First-principles data

r²SCAN gives Ca2Fe2Ni15 (R-3m) a site-projected magnetic moment of Ca of -0.06 μB and a site-projected magnetic moment of Fe of 3.05 μB.